[DFT-r2SCAN] alpha-Ti, (101̄0) facet, outermost layer Ti, subsurface Ti: vacuum work function = 3.87 eV; vs experimental value: Ti (hcp, P63/mmc): work function = 4.33 eV